With DD-PBE0 on HSE06 geometries, we obtain for Mg on Al's site next to O on N's site in wurtzite AlN (space group P63mc) (charge +1, spin 1/2, about Cs symmetry, nucleus: N with 4 Al at 1.89 to 1.90 Å, 2.92 Å from the atom with the most spin, mean of 2 alike) an isotropic ¹⁴N hfcc of 2.18 MHz, a dipolar hyperfine coupling T of ¹⁴N (A∥ = A_iso + 2T) of 3.32 MHz, a ¹⁴N quadrupole coupling constant e²qQ/h of 0.44 MHz and a site spin magnetisation (Voronoi-cell integration) of 0.059 electrons.